MACE-MPA-0 (machine-learned potential) predicts that TiSnN2H2 (#99) has a min. optical phonon freq. at Γ (imag. as negative) of -578.7 cm^-1.
PET-MAD-S 1.6 (machine-learned potential) gives Hf4MoN4 (#87) a min. optical phonon freq. at Γ (imag. as negative) of 103.8 cm^-1.
DFT (PBEsol) predicts that Lu (P63/mmc) (+1.5% uniaxial strain along [11-20], other dimensions held) has a min. optical phonon freq. at Γ (imag. as negative) of 72.78 cm^-1.
MACE-MPA-0+D3(BJ) (machine-learned potential) predicts that CB4Cl6O (#160) (remark: doubtful: it relaxed to a cell whose proportions differ from the given one's by over 8%) has a min. optical phonon freq. at Γ (imag. as negative) of -29.31 cm^-1.
r2SCAN meta-GGA predicts that Gd4PtHg2Ga (#47) (-2.25% uniaxial strain along [010]) has a min. optical phonon freq. at Γ (imag. as negative) of 11.98 cm^-1.
MACE-MPA-0 (machine-learned potential) gives SrCaZr3O8 (Cm) a min. optical phonon freq. at Γ (imag. as negative) of 90.54 cm^-1.
PET-OMat-S (machine-learned potential) predicts that La3Ga (#123) has a min. optical phonon freq. at Γ (imag. as negative) of 57.31 cm^-1.
MACE-MPA-0 (machine-learned potential) gives Hf3RuRh2 (P4/mmm) a min. optical phonon freq. at Γ (imag. as negative) of 59.72 cm^-1.
DFT (PBEsol) predicts that Sr2CN2F2 (#164) has a min. optical phonon freq. at Γ (imag. as negative) of 70.80 cm^-1.
PET-OMAD-S+D3(BJ) (machine-learned potential) gives Ga7AlAs2Sb6 (Pm) a min. optical phonon freq. at Γ (imag. as negative) of 38.18 cm^-1.
DFT (PBEsol) predicts that Sc2Ir3PdSi4 (#115) has a min. optical phonon freq. at Γ (imag. as negative) of 56.33 cm^-1.
PET-OMat-S (machine-learned potential) gives Cu2ZnSnSeTe3 (Ama2) a min. optical phonon freq. at Γ (imag. as negative) of 36.71 cm^-1.
HSE06 hybrid DFT gives PbSnGePAs (P1) a min. optical phonon freq. at Γ (imag. as negative) of 54.73 cm^-1.
r²SCAN+D3(BJ) gives C6H6N2O2Te (#2) (at 0.5 GPa) a min. optical phonon freq. at Γ (imag. as negative) of 36.01 cm^-1.
SevenNet-l3i5 (machine-learned potential) predicts that Mn2InGa (#123) has a min. optical phonon freq. at Γ (imag. as negative) of 74.94 cm^-1.
HSE06 hybrid DFT predicts that TiRhPtCu (Pmmm) has a min. optical phonon freq. at Γ (imag. as negative) of 133.4 cm^-1.
DFT (PBEsol) predicts that As4GeS8 (#216) has a min. optical phonon freq. at Γ (imag. as negative) of 66.89 cm^-1, a strong-absorption edge at α = 10 × 10⁴ cm⁻¹ of 1.597 eV, a reflectance at 589 nm of 40.38 %, a real part of the complex refractive index at 589 nm of 4.346, an extinction coefficient at 589 nm of 0.762 and a real part of the complex refractive index at 193 nm of 1.238.
DFT (PBEsol) gives Cu4PdSn (#5) a min. optical phonon freq. at Γ (imag. as negative) of 84.30 cm^-1.
DFT (PBEsol) predicts that Fe2Co3MnNi2 (#65) (remark: not the ground state) has a min. optical phonon freq. at Γ (imag. as negative) of 152.6 cm^-1.
EAM (force field) gives NiAg (#51) a min. optical phonon freq. at Γ (imag. as negative) of 75.43 cm^-1.
DFT (PBEsol) gives Co2TaAl (#123) a min. optical phonon freq. at Γ (imag. as negative) of 143.8 cm^-1.
PET-OMat-S (machine-learned potential) predicts that Fe2NiB3 (R32) has a min. optical phonon freq. at Γ (imag. as negative) of 209.3 cm^-1.
DFT (PBEsol) gives Co2WAl2 (I4/mmm) a min. optical phonon freq. at Γ (imag. as negative) of 55.16 cm^-1.
PET-OMat-S (machine-learned potential) gives Sc4PtAuAg6 (#107) a min. optical phonon freq. at Γ (imag. as negative) of 47.18 cm^-1.
PET-MAD-S 1.6 (machine-learned potential) predicts that ZrTiSi2Se2 (#99) has a min. optical phonon freq. at Γ (imag. as negative) of 122.3 cm^-1.
HSE06 hybrid DFT predicts that Pd2CuSn (#123) (on the lattice of Pd2AgSn) has a min. optical phonon freq. at Γ (imag. as negative) of 57.31 cm^-1.
PET-OMat-S (machine-learned potential) gives Mn2CoPb3 (#65) a min. optical phonon freq. at Γ (imag. as negative) of 19.50 cm^-1.
HSE06 hybrid DFT gives Ta5W4Al (P4/mmm) a min. optical phonon freq. at Γ (imag. as negative) of 44.85 cm^-1.
DFT (PBEsol) predicts that SrPtH4 (#71) has a min. optical phonon freq. at Γ (imag. as negative) of 96.32 cm^-1.
DFT (PBEsol) gives MgInSnAs (P4mm) a min. optical phonon freq. at Γ (imag. as negative) of 38.69 cm^-1.
DFT (PBEsol) gives ZrTaGa4 (#191) a min. optical phonon freq. at Γ (imag. as negative) of 74.43 cm^-1.
PET-MAD-S 1.6 (machine-learned potential) predicts that Ba4SnCl10 (#87) has a min. optical phonon freq. at Γ (imag. as negative) of -25.49 cm^-1.